Compound; Theory; Remark; Result
SiH₂Br(ads) → SiH₂(ads) + Br(ads) on the Mo(321) surface; r2SCAN+rVV10//rev-vdW-DF2; the same calculation in rev-vdW-DF2 missed its lab check; activation energy from the adsorbed reactant 0.12 eV
BCl₃(ads) → BCl₂(ads) + Cl(ads) on the Ni(111) surface; optB88-vdW//rev-vdW-DF2; the same calculation in rev-vdW-DF2 missed its lab check; "activation energy from the adsorbed reactant 0.07 eV; ETS − E(gas-phase reactant) -1.02 eV"
SiF* dissociation to F* and Si* on the Ir(211) surface; r2SCAN+rVV10//rev-vdW-DF2; the same calculation in rev-vdW-DF2 missed its lab check; activation energy from the adsorbed reactant 2.17 eV
reaction Si2* → 2 Si* on Si-terminated IrSi(011) (axes b < a < c); r2SCAN+rVV10//rev-vdW-DF2; the same calculation in rev-vdW-DF2 missed its lab check; activation energy from the adsorbed reactant 0.26 eV